Computed values

| Formula | Space group | Method | Result | measured |
|---|---|---|---|---|
| Li₂ReI₆ (lithium rhenium iodide) | R32, #155 | r2SCAN+rVV10 | magnetic moment 0.00 Bohr magnetons per atom | - |
| Sr₂GeS₄ | P2₁, #4 | GGA-PBE | crystallographic density D_x 3.40 g/cm3; E_compound − E_competing phases 14 meV per atom; crystal binding energy relative to isolated atoms 4.16 eV/atom | Sr2GeS4 (monoclinic, P21/m): density 3.56 g/cm³ (calculated from X-ray cell) |
| KZnBi intermetallic | P6₃/mmc, #194 | GGA-PBE | magnetic moment 0.00 Bohr magnetons per atom | - |
| GaAlPoTe4 | I-4 | DD-RSH-CAM with spin-orbit coupling | theoretical bandgap difference (lowest direct − fundamental, DD-RSH-CAM) 0.25 eV | - |